{"compound": "SnSi2O6", "space_group": "C222", "method": "PBE0@PBE", "computed lowest direct band-gap energy E_dir [eV]": 5.915}
{"compound": "rhombohedral Na2Li2OSe", "space_group": "R-3m, No. 166", "system": "at the lattice parameters of Na2Li2OTe", "method": "WC", "computed lowest direct band-gap energy E_dir [eV]": 1.120}